{"formula": "cadmium dichloride", "case": "neutral cadmium vacancy defect (Vac_Cd) in a sheet, in-plane strain ε_xx = ε_yy = +0.8%, 36 atoms per cell", "xc": "GGA-PBEsol", "net spin moment of the cell [μB]": 2, "largest spin moment on one atom [μB]": 0.147}
{"formula": "β-strontium disilicide(110)", "sg": "I4_1/amd, #141", "case": "d_slab = 10.9 Å", "xc": "r²SCAN", "surface energy [J/m²]": 0.73}
{"formula": "ordered GaAs0.8Sb0.2", "sg": "Cm, #8", "xc": "GGA-PBEsol", "lowest optical phonon at the zone centre (negative if imaginary) [cm⁻¹]": 52.94}
{"formula": "Al3 As2 P1(010)", "sg": "Cc, #9", "case": "d_slab = 11.9 Å", "xc": "GGA-PBE", "remark": "doubtful: it includes the strain energy of another functional's geometry", "surface energy [J/m²]": 0.82}